1. gillespite-type SrCrSi<sub>4</sub>O<sub>10</sub>: r2SCAN+U mean Bader basin volume (Sr) 17.0 Å³, mean Bader basin volume (Cr) 15.8 Å³, mean Bader basin volume (Si) 2.7 Å³, mean Bader basin volume (O) 17.3 Å³
2. orthorhombic Y<sub>3</sub>AuZn intermetallic (Cmcm, #63): r²SCAN mean Bader basin volume (Y) 20.6 Å³, mean Bader basin volume (Au) 34.5 Å³, mean Bader basin volume (Zn) 27.4 Å³